ordered In0.5Ga0.5P (P3m1), +2.4% biaxial strain in the (0001) plane, other dimensions held
functional: DFT (LDA)
computed band gap: 0.3 eV
lab value: unstrained In0.5Ga0.5P (alloy, F-43m): band gap = 1.9 eV (298 K, direct, random alloy (disordered Ga/In))

Ta2NbWMo2 (Cmm2), -1% biaxial strain in the (100) plane
functional: DFT-PBEsol
density of electronic states g(E) within roughly 0.2 eV on either side of the Fermi level: 0.651 states/eV per atom
strain energy: 4.261 meV per atom
average in-plane stress (tensile positive): -4.209 GPa

Zr3CN2 (C2/m)
functional: DFT-PBEsol
density of electronic states g(E) within roughly 0.4 eV on either side of the Fermi level: 0.276 states/eV per atom

Se (elemental selenium) (C2/m)
functional: DFT-PBE
remark: doubtful
density of electronic states g(E) within roughly 0.2 eV on either side of the Fermi level: 0.184 states/eV per atom

CoNiGeSi (Pmn21), +2.4% uniaxial strain along [010]
functional: DFT-PBE
density of electronic states g(E) within roughly 0.2 eV on either side of the Fermi level: 0.366 states/eV per atom
strain energy: 2.302 meV per atom
uniaxial normal stress (compression negative): 2.466 GPa

TiLi2 (P63/mmc)
functional: DFT-PBE
formation energy from the elements: 0.4 eV atom⁻¹

SrAu5 (P6/mmm), +0.75% uniaxial strain along [0001]
functional: WC
computed band gap: 0.0 eV

MnCoPtPd (Pmmm)
functional: DFT-PBEsol
cell volume per atom: 13 Å3/atom

ordered Zr0.25Ti0.75Si (Pmm2)
functional: PET-OMat-S (machine-learned potential)
cell volume per atom: 16 Å3/atom

DyNi2Ga (Pnma)
functional: DFT-PBE
cell volume per atom: 16 Å3/atom

NbW2MoSi8 (Cmmm), +1.5% biaxial strain in the (100) plane
functional: DFT-r2SCAN
lattice parameter a: 4.539 angstrom
cell length b: 8.015 angstrom
c-axis lattice parameter: 9.255 angstrom
density: 7.705 g/cm^3
average nearest-neighbor distance: 2.628 angstrom
smallest first-neighbour distance of silicon: 2.626 angstrom

AgCu4NiSn2 (Pm), +1.6% biaxial strain in the (010) plane, other dimensions held
functional: MACE-MPA-0 (machine-learned potential)
strain energy: 5.043 meV per atom
average in-plane stress (tensile positive): 3.187 GPa

trigonal tellurium, -0.5% biaxial strain in the (0001) plane
functional: DFT-PBE
lowest ω_opt(Γ) (< 0 if imaginary): 81.81 1/cm

TaV2MoSe6 (R3)
functional: DFT-PBEsol
remark: doubtful: it includes the strain energy of another functional's geometry
formation energy from the elements: -0.6 eV atom⁻¹

ordered CdS0.5Se0.5 (P3m1), -1.5% uniaxial strain along [0001]
functional: Stillinger-Weber (force field)
cell volume per atom: 26 Å3/atom

FePtPdNi (Pmmm), -2.4% biaxial strain in the (001) plane
functional: DFT-PBE
longest Pd bond length in the first coordination shell: 2.731 angstrom
(001) out-of-plane strain: 2.674 %

In2Ga3N5 (R3m), +2% biaxial strain in the (0001) plane
functional: DFT-PBEsol
lattice parameter a: 3.379 angstrom
c-axis lattice parameter: 40.56 angstrom
density: 6.320 g/cm^3
average nearest-neighbor distance: 2.001 angstrom
smallest first-neighbour distance of indium: 2.112 angstrom
longest In bond length in the first coordination shell: 2.173 angstrom

ordered CdSe0.4Te0.6 (R3m)
functional: DFT-PBEsol
formation energy from the elements: -0.4 eV atom⁻¹

ScInO3 (R3c), -3% biaxial strain in the (0001) plane
functional: PET-OMAD-S (machine-learned potential)
strain energy: 20.42 meV per atom
average in-plane stress (tensile positive): -9.411 GPa

LiCH3Se3 (Pna21)
functional: r2SCAN+D4
computed Eg^dir: 2.266 eV

Li2NbSe2 (P-4m2), P-4m2 order with 100% unlike pairs
functional: rev-vdW-DF2
density of electronic states g(E) within roughly 0.4 eV on either side of the Fermi level: 0.758 states/eV per atom
energy measured from that of the P-4m2 ordering with an unlike-pair fraction of 67%: -12.13 meV per atom

AlB3N4 (Pmm2)
functional: GFN1-xTB (tight binding)
remark: doubtful: it relaxed to a cell whose proportions differ from the given one's by over 8%
cell volume per atom: 12 Å3/atom

ordered ZnSe0.8Te0.2 (I-4m2), -2% biaxial strain in the (100) plane
functional: Stillinger-Weber (force field)
cell volume per atom: 23 Å3/atom

Pd2Ag7Cu3Sn4 (Pm), -2.4% uniaxial strain along [001]
functional: DFT-PBEsol
cell volume per atom: 17 Å3/atom